At the LDA level, UNi$_4$In (F$\bar{4}$3m) (remark: doubtful) shows a maximum atom-resolved spin moment of 0.001 μB.